## Al2GaIn3Sb6 (Pmm2)
HISS results
mean atomic volume: 31.4 Å³ per atom

## Ni6SnW (P4/mmm)
GGA-PBEsol results
mean atomic volume: 12.0 Å³ per atom